[DFT (PBEsol)] CGe2Sn3 in P-4m2, +1.5% strain along the [001] axis, no transverse cell relaxation: electronic density of states near the Fermi level (within about 0.4 eV) = 0.178 states/eV per atom, elastic strain energy = 1.397 meV per atom, tension-positive uniaxial stress = 1.501 GPa
[hybrid DFT (HSE06)] BiIn2NiPd in P3m1, +2.25% (10-10) biaxial strain: electronic density of states near the Fermi level (within about 0.2 eV) = 0.354 states/eV per atom
[DFT (r2SCAN)] Cu6GaSb in Pmm2, +4.5% shear, axes [001] and [100]: electronic density of states near the Fermi level (within about 0.2 eV) = 0.259 states/eV per atom, elastic strain energy = 4.173 meV per atom, τ_shear = 2.330 GPa
[PET-OMat-S (machine-learned potential)] Ag2Au8NbV in P4/mmm: bulk modulus B0 = 123 GPa
[r²SCAN+rVV10] AgAu3Cr2Ni2 in Fmmm: ΔHf = 0.1 eV per atom
[DFT (r2SCAN)] Ag4ScTi in P4/mmm: magnetization M = 0.1 μ_B/atom
[PET-OMAD-S (machine-learned potential)] Cu3La3Sb4 in I-43d, at a pressure of 6 GPa: average volume per atom = 22 Å3/atom
[DFT (r2SCAN)] CoReSi in P-62m (remark: doubtful: it includes the strain energy of another functional's geometry): ΔHf = -0.3 eV per atom
[DFT (PBEsol)] MnPt6Ru in Fm-3m: magnetization M = 0.0 μ_B/atom
[DFT (PBEsol)] Ge2HfNb3Si2 in Pm: ΔHf = -0.6 eV per atom
[hybrid DFT (HSE06)] C5Pb4Si in R3m: theoretical electronic band gap = 0.0 eV
[PET-OMAD-S (machine-learned potential)] Sr3Au2Sn3Pb in P1, P1 order with 50% unlike pairs: polycrystalline shear wave velocity = 1.637 km s⁻¹, Debye characteristic temperature from elastic data = 178.7 K